Simulation summary

1. cubic Ir7Cu (Fm-3m, #225): r2SCAN λep 0.626, electronic mean free path ℓ at 300 K 4.030 nm